Q: What does r2SCAN+U give for inverse spinel nickel aluminate (space group P4₁22)?
A: The rms displacement at 298 K (Ni, c) is 0.058 Å, the rms displacement at 298 K (Ni, perpendicular to c) is 0.057 Å, the rms displacement at 298 K (Al, c) is 0.056 Å, the rms displacement at 298 K (Al, perpendicular to c) is 0.055 Å, the rms displacement at 298 K (O, c) is 0.062 Å and the rms displacement at 298 K (O, perpendicular to c) is 0.061 Å.

Task: estimate the DFT-r2SCAN result for BiAlRhO₆ (space group P3̄1c).
Answer: rms displacement at 298 K (O, c) 0.079 Å and rms displacement at 298 K (O, perpendicular to c) 0.072 Å

Q: What does DFT-r2SCAN give for Hf₂TiNi₂Pd₂As₄ (space group Pm)?
A: The rms displacement at 298 K (Ni, a) is 0.082 Å, the rms displacement at 298 K (Ni, b) is 0.076 Å, the rms displacement at 298 K (Ni, c) is 0.073 Å, the rms displacement at 298 K (Pd, a) is 0.079 Å, the rms displacement at 298 K (Pd, b) is 0.081 Å and the rms displacement at 298 K (Pd, c) is 0.079 Å.

Task: estimate the DFT-r2SCAN result for Co₃Ga₂Ge (space group Cmmm).
Answer: rms displacement at 298 K (Co, a) 0.078 Å, rms displacement at 298 K (Co, b) 0.078 Å, rms displacement at 298 K (Co, c) 0.078 Å, rms displacement at 298 K (Ga, a) 0.068 Å, rms displacement at 298 K (Ga, b) 0.070 Å and rms displacement at 298 K (Ga, c) 0.070 Å

Q: What does DFT-r2SCAN give for NaCdPO4 (space group Pnma)?
A: The rms displacement at 298 K (P, a) is 0.076 Å, the rms displacement at 298 K (P, b) is 0.077 Å, the rms displacement at 298 K (P, c) is 0.071 Å, the rms displacement at 298 K (O, a) is 0.101 Å, the rms displacement at 298 K (O, b) is 0.101 Å and the rms displacement at 298 K (O, c) is 0.091 Å.

Task: estimate the r2SCAN+rVV10 result for orthorhombic calcium chloride (space group Pnnm).
Answer: rms displacement at 298 K (Ca, a) 0.136 Å, rms displacement at 298 K (Ca, b) 0.133 Å, rms displacement at 298 K (Ca, c) 0.117 Å, rms displacement at 298 K (Cl, a) 0.163 Å, rms displacement at 298 K (Cl, b) 0.163 Å and rms displacement at 298 K (Cl, c) 0.138 Å

Q: What does r2SCAN+rVV10 give for Pt(NO₃)₂ (platinum(II) nitrate) (space group P2₁/c)?
A: The rms displacement at 298 K (O, a) is 0.127 Å, the rms displacement at 298 K (O, b) is 0.128 Å and the rms displacement at 298 K (O, c) is 0.111 Å.

Q: What does DFT-r2SCAN give for V₅Sb₄ (space group I4/m)?
A: The rms displacement at 298 K (V, c) is 0.086 Å, the rms displacement at 298 K (V, perpendicular to c) is 0.076 Å, the rms displacement at 298 K (Sb, c) is 0.077 Å and the rms displacement at 298 K (Sb, perpendicular to c) is 0.079 Å.

Q: What does r2SCAN+U give for Li2MnSiO4 (space group Pmn21)?
A: The rms displacement at 298 K (Si, a) is 0.065 Å, the rms displacement at 298 K (Si, b) is 0.071 Å, the rms displacement at 298 K (Si, c) is 0.071 Å, the rms displacement at 298 K (O, a) is 0.082 Å, the rms displacement at 298 K (O, b) is 0.085 Å and the rms displacement at 298 K (O, c) is 0.087 Å.

Q: What does r2SCAN+rVV10 give for Ba3AlS4Br (space group Pnma)?
A: The rms displacement at 298 K (Ba, a) is 0.111 Å, the rms displacement at 298 K (Ba, b) is 0.099 Å, the rms displacement at 298 K (Ba, c) is 0.115 Å, the rms displacement at 298 K (Al, a) is 0.096 Å, the rms displacement at 298 K (Al, b) is 0.087 Å and the rms displacement at 298 K (Al, c) is 0.092 Å.

Task: estimate the DFT-r2SCAN result for Y₅Ge₂O₁₂ (space group C2/m).
Answer: rms displacement at 298 K (Y, a) 0.063 Å, rms displacement at 298 K (Y, b) 0.063 Å, rms displacement at 298 K (Y, c) 0.066 Å, rms displacement at 298 K (Ge, a) 0.061 Å, rms displacement at 298 K (Ge, b) 0.057 Å and rms displacement at 298 K (Ge, c) 0.072 Å

Task: estimate the DFT-r2SCAN result for β-cadmium uranate.
Answer: rms displacement at 298 K (O, a) 0.099 Å, rms displacement at 298 K (O, b) 0.115 Å and rms displacement at 298 K (O, c) 0.090 Å